Calculated properties

## Sr₃FeGe₂O₉ [P-3m1]
r2SCAN+U results
C11: 298 GPa
C12: 80.7 GPa
C13: 73.0 GPa
C33: 324 GPa
C44: 87.1 GPa
C14: 28.1 GPa

## C14H12CoF2O6 [P21/c]
r2SCAN+rVV10 results
C11: 35.4 GPa
C12: 10.0 GPa
C13: 20.1 GPa
C22: 28.0 GPa
C23: 17.0 GPa
C33: 27.4 GPa

## CaH₄P₂O₈ (monocalcium phosphate) [P-1]
DFT-r2SCAN results
C45: -7.3 GPa
C46: -6.1 GPa
C56: 1.0 GPa

## InZr₂Te₄ [P2/m]
r2SCAN+rVV10 results
C11: 67.7 GPa
C12: 18.9 GPa
C13: 12.2 GPa
C22: 69.0 GPa
C23: 13.4 GPa
C33: 40.9 GPa